Crystal	Symmetry	System	Functional	Average Bader charge of 2 Zr atoms 3.4 Å from the defect center [e]	Average Bader charge of 2 Zr atoms 3.5 Å from the defect center [e]	net Bader charge of one zirconium atom located 3.6 Å from the centre of the defect [e]	net Bader charge of one oxygen atom located 3.6 Å from the centre of the defect [e]	net Bader charge of one oxygen atom located 3.7 Å from the centre of the defect [e]	net Bader charge of one zirconium atom located 3.7 Å from the centre of the defect [e]
monoclinic ZrO2	P21/c	Li on Zr's site, charge -3	r²SCAN	2.63	2.66	2.66	-1.31	-1.31	2.62